{"formula": "gas-phase abstraction Ru(p-cymene)(1,3-cyclohexadiene) + CH3 → Ru(cyclo[C(CH(CH2)(CH3))CHCHC(CH3)CHCH])(1,3-cyclohexadiene) + CH4", "case": "chd: 1,3-cyclohexadiene, cymene: p-cymene", "xc": "PW6B95-D3(BJ)//ωB97X-D3(BJ)", "remark": "the same calculation in ωB97M-V missed its lab check on transition metals' reaction enthalpies", "ΔH_rxn at 298 K [kJ mol⁻¹]": -19.3}
{"formula": "the reaction AlHBr* → AlBr* + H* on Al-terminated D023-ZrAl3(110)", "xc": "harmonic transition-state theory on rev-vdW-DF2", "remark": "this method missed its lab check on barriers", "decadic logarithm of the forward rate coefficient in s⁻¹ at 200 °C": 10.9, "decadic logarithm of the forward rate coefficient in s⁻¹ at 300 °C": 11.4, "decadic logarithm of the forward rate coefficient in s⁻¹ at 400 °C": 11.7, "lg(k_rev/s⁻¹) at 300 °C, site-normalised, unit coverages": 11.9}
{"formula": "bare α-Al2O3(0001)", "case": "Si atom (in Cl2Si; bonded to 2 Cl, and to 3 O of the surface) of the adsorbed product of the step SiCl3* → SiCl2* + Cl* (earlier: Si2Cl6 dissociates at its bond to SiCl3; SiCl3 = trichlorosilyl), coverage 0.73 per nm²", "xc": "PBEsol ΔSCF on r2SCAN+rVV10 geometries", "remark": "not checked against measurements; the product may have lower forms; less sure, as electrons probably drifted into a level that the hole pulls down", "ΔE_B(Si 2p3/2) relative to Si coordinated by 3 Cl and one Si in Si2Cl6 gas [eV]": -0.44}
{"formula": "gallium arsenide (GaAs)", "case": "Ir incorporated on the Ga sublattice (Ir_Ga), charge +1, spin 1/2, about C3v symmetry, nucleus: Ga with 4 As at 2.45 to 2.46 Å, 7.02 Å from the atom with the most spin, mean of 3 alike", "xc": "DFT-HSE06", "remark": "sensitive to the k-mesh", "Voronoi atomic spin population ρ [electrons]": 0.003, "PAW-sphere s spin population of the atom [electrons]": 0.001, "p-orbital spin population in the atom's PAW sphere [electrons]": 0.002}
{"formula": "reaction Rh(MeCp)(chd)* → Rh(chd)* + (MeCp)* on Rh(111) precovered with 7.6 CO per nm²", "case": "1.57 nm² cell, chd: 1,3-cyclohexadiene", "xc": "optB88-vdW//rev-vdW-DF2", "remark": "the same calculation in rev-vdW-DF2 missed its lab check on clean surfaces' barriers; the clean surface's value is doubtful; the saddle is mainly another motion than the bond's breaking", "coverage-induced shift of the transition-state energy from its clean-surface value, both relative to the gas phase [eV]": -0.74}
{"formula": "AlN2Ti", "sg": "I41/amd, No. 141", "case": "Cd–vacancy pair moving on the N sublattice, an ordered alloy", "xc": "RPBE on r2SCAN geometries", "remark": "the same calculation in r2SCAN missed its lab check; diffusion in real samples may be far faster", "diffusion activation energy at the equilibrium vacancy concentration, N2 reference [eV]": 5.11}
{"formula": "a-InGaZnO (In:Ga:Zn = 1:4:1)", "case": "O atom (bonded to 3 Ga; 2.81 Å from the defect) at an O vacancy (charge +2; the missing O was bonded to 1 In and 2 Ga; nearest metals Ga at 2.1 Å, In at 2.1 Å, Ga at 2.6 Å, Ga at 3.0 Å and In at 3.5 Å)", "xc": "LAK on r2SCAN geometries", "remark": "such values missed their lab check; a learned potential made the glass", "¹⁷O quadrupole coupling C_Q (eQV_zz/h) [MHz]": 4.63}
{"formula": "Si3H8* → SiH3SiH2SiH2* + H* step on a CoSi(100) slab with Co/Si termination and 3.2 Me-amd per nm² already adsorbed", "case": "1.56 nm² cell, Me-amd: N,N'-dimethylacetamidinate", "xc": "RPBE//rev-vdW-DF2", "remark": "the layer has a lower arrangement that the search missed; the clean surface's cell may differ in width; the clean surface's value is doubtful", "coverage-induced shift of the transition-state energy from its clean-surface value, both relative to the gas phase [eV]": 3.43}
{"formula": "Ta at an Ru site in a-Ru46W28N26", "case": "mean over sites", "xc": "RPBE on r2SCAN geometries", "remark": "not checked against measurements; a learned potential made the glass; only 1 site gave a value; sites were chosen for an easy hop of the host's atom", "binding energy of the solute–V_Ru pair at neighbouring sites (positive = bound) [eV]": 0.21, "vacancy-hop activation energy relative to Ru self-diffusion (migration barrier difference minus binding energy) [eV]": -1.04}
{"formula": "MFM capacitor at 0 V (ferroelectric: tetragonal P4mm PbZr0.5Ti0.5O3 (001), both electrodes: Ag (001))", "case": "16 cation planes thick, ending in (Zr,Ti)O2 below and PbO above, ordered alloy, fcc Ag strained to fit the film, single domain, polarized toward the top interface", "xc": "r2SCAN+rVV10", "remark": "not checked against measurements; sensitive to the k-mesh", "D-field in the middle of the film [μC/cm2]": 78.4}
{"formula": "interstitial O near the interface of amorphous HfO2 on amorphous InGa3Zn2O8", "case": "0.0 Å into the amorphous HfO2 from interface 2, bonded to 2 O at charge +2, bonded to 2 Hf + 1 In + 1 Zn at charge -2", "xc": "DFT-r2SCAN", "remark": "one site in one model; includes a wider rearrangement of the stack; the defect moves or rebonds away from this site; not converged with the cell's size; its depth differs with its charge; the same calculation in HSE06 missed its lab check", "U_eff = E(q+1) + E(q−1) − 2E(q) at q = 0 [eV]": 0.91}
{"formula": "a-Ga2O3", "case": "O atom (bonded to 3 Ga; 3.54 Å from the defect) at an O vacancy holding one H (charge -1; as H on metal; the missing O was bonded to 3 Ga; nearest metals Ga at 1.9 Å, Ga at 2.0 Å, Ga at 2.2 Å, Ga at 3.0 Å and Ga at 3.2 Å)", "xc": "HSE06 on r2SCAN geometries", "remark": "such values missed their lab check; a learned potential made the glass; metals trap two of the electrons", "¹⁷O quadrupole coupling C_Q (eQV_zz/h) [MHz]": 4.59}